DFT results

| Crystal | Space group | Case | Method | Result |
|---|---|---|---|---|
| Ba2Pt5Ga4 | Fmmm | Zn substituting for Ga, 1 in 12 | r²SCAN+SOC | density of states within about 0.4 eV of the Fermi level 0.363 states/eV per atom |
| potassium hexachloroniobate(IV) | P4/mnc | - | DFT-PBEsol | density of states within about 0.4 eV of the Fermi level 0.768 states/eV per atom |
| MoW₄Ta₃ (110) | P4/mmm | 11.3 Å slab | EAM (force field) | surface energy 2.24 J/m2 |
| SrAuAs | I41md | (110) surface, 6.2 Å film | DFT-PBEsol | surface energy 0.65 J/m2 |